Calculations on the (100) face of ordered Sn0.2Ge0.4Si0.4 (C2/m) (10.1 Å film, hydrogen-capped) with HSE03 yield a calculated band-gap energy of 1.20 eV.
With DFT-PBEsol, we obtain for the (110) face of CaLaPdAu (F-43m) (10.2 Å film) a surface formation energy of 0.82 J/m2.
With DFT-PBEsol, we obtain for substitutional Cu on the Zn site (site 2 of 2) in ordered Mg0.125Zn0.875O (I-4m2) (1 in 14) a calculated HOMO-LUMO gap of 0.000 eV.
Calculations on a (110)-cut slab of Ta3W (about 9 Å thick, with Re for the outermost W) with DFT-PBEsol yield an average nearest-neighbor distance of 2.709 Å, a vertical height h between the lowest and highest atoms of 6.843 Å and a nearest-neighbour separation between a substitutional atom and the host film of 2.632 Å.